RbV3O6(SeO3)2 (P63)
functional: r²SCAN
nearest neighbours (V–O): 1.65 Å
nearest neighbours (Se–O): 1.71 Å
nearest neighbours (Rb–O): 3.03 Å